DFT-LDA predicts that Ta,N-codoped polar orthorhombic HfO₂ (Pca2₁) with Ta on 6.25% of cation sites and N on 3.12% of anion sites (zero stress, single Hf₃₀Ta₂O₆₂N₂ SQS cell, homogeneous polarization switching with polar and spacer layers interchanged) (remark: not checked against measurements) has an energy barrier to polarisation reversal, ΔE_b of 127.4 meV per formula unit, a reaction energy of polarization switching, E_final − E_initial, without dopant rearrangement of 10.3 meV per formula unit and a spontaneous polarisation along c, taken as half the switched charge of 57.9 μC/cm2.
DFT-LDA predicts that wurtzite GaN with 25% B on the cation sublattice (unstressed, one Ga₃₆B₁₂N₄₈ SQS, +P to −P along the lowest unconstrained path located, 48 f.u. switched) (remark: not checked against measurements) has an energy barrier to polarisation reversal, ΔE_b of 102.4 meV per formula unit.
r²SCAN gives wurtzite AlN with 8.33% In on the cation sublattice (film orientation (0001), biaxial strain 0%, one Al₄₄In₄N₄₈ SQS, switching path: uniform, via layered hexagonal) (remark: not checked against measurements) an energy barrier to polarisation reversal, ΔE_b of 476.6 meV per formula unit, a reaction energy of polarization switching, E_final − E_initial, without dopant rearrangement of 0.1 meV per formula unit and a spontaneous polarisation along c, taken as half the switched charge of 132.2 μC/cm2.
r²SCAN predicts that Pca2₁ Hf₀.₅Zr₀.₅O₂ ((001) film, +3% biaxial strain, Hf₁₆Zr₁₆O₆₄ SQS cell, homogeneous polarization switching with polar and spacer layers interchanged) (remark: not checked against measurements) has an energy barrier to polarisation reversal, ΔE_b of 2.7 meV per formula unit and a spontaneous polarisation along c, taken as half the switched charge of 37.4 μC/cm2.
GGA-PBEsol predicts that V,N-codoped polar orthorhombic Hf₀.₅Zr₀.₅O₂ (Pca2₁) with V on 6.25% of cation sites and N on 3.12% of anion sites (σ = 0, Hf₁₅Zr₁₅V₂O₆₂N₂ SQS (one configuration), homogeneous P reversal through P4_2/nmc) (remark: not checked against measurements) has an energy barrier to polarisation reversal, ΔE_b of 58.2 meV per formula unit, a reaction energy of polarization switching, E_final − E_initial, without dopant rearrangement of 9.2 meV per formula unit and a spontaneous polarisation along c, taken as half the switched charge of 50.4 μC/cm2.
GGA-PBEsol predicts that Y-substituted polar orthorhombic Hf₀.₅Zr₀.₅O₂ with Y on 6.25% of cation sites and 1.56% of the O sites vacant to compensate it ((001) film, 0% biaxial strain, Hf₁₅Zr₁₅Y₂O₆₃ SQS cell, homogeneous polarization switching with polar and spacer layers interchanged) (remark: not checked against measurements) has an energy barrier to polarisation reversal, ΔE_b of 47.3 meV per formula unit, a reaction energy of polarization switching, E_final − E_initial, without dopant rearrangement of 17.3 meV per formula unit and a spontaneous polarisation along c, taken as half the switched charge of 49.0 μC/cm2.
r²SCAN predicts that wurtzite Al₀.₈₃Sc₀.₁₇N with 2.08% Y on the cation sublattice (fully relaxed, one Al₃₉Sc₈YN₄₈ SQS, uniform switching through the layered hexagonal (P6_3/mmc) structure) (remark: not checked against measurements) has an energy barrier to polarisation reversal, ΔE_b of 161.1 meV per formula unit and a reaction energy of polarization switching, E_final − E_initial, without dopant rearrangement of 1.4 meV per formula unit.
DFT-LDA gives Ti,C-codoped wurtzite Al₀.₆₇Sc₀.₃₃N with 2.08% of the cation sites occupied by Ti and 2.08% of the anion sites by C (fully relaxed, one Al₃₁Sc₁₆TiCN₄₇ SQS, uniform switching through the layered hexagonal (P6_3/mmc) structure) (remark: not checked against measurements) an energy barrier to polarisation reversal, ΔE_b of 39.9 meV per formula unit, a reaction energy of polarization switching, E_final − E_initial, without dopant rearrangement of 1.9 meV per formula unit and a spontaneous polarisation along c, taken as half the switched charge of 105.5 μC/cm2.